We ran r2SCAN on Y5N3O3 in No. 25 and found that its density is 4.015 g cm⁻³, its average nearest-neighbor distance ⟨d_NN⟩ is 2.171 angstrom, its unit cell dimension a is 3.754 angstrom, its b is 11.22 angstrom, its cell parameter along the c axis is 5.251 angstrom and its mean bond length between the Y site and its 4 nearest neighbours is 2.232 angstrom.
When PbNi5Ge in No. 123 is calculated with HSEsol (remark: without LO-TO splitting), the maximum zone-center phonon frequency (no LO-TO splitting) is 311 cm-1.